Simulation summary

[PBEsol] hydroxylated α-cristobalite SiO2(101) (single silanols, 4.9 OH/nm²), band of the antisymmetric Si-C stretch of CH3 bonded to Si (mixed with the rock of CH3 bonded to Si; one mode per cell) at the reacting site before the step O-SiMe3* + MgCp2 → O-Mg(C5H5)* + Si(C5H5)Me3 (earlier: SiMe3(NMe2) binds at O-H and loses NMe2 as HNMe2), lateral cell size 1.6 nm²: bond length averaged over the stretching bonds = 1.865 Å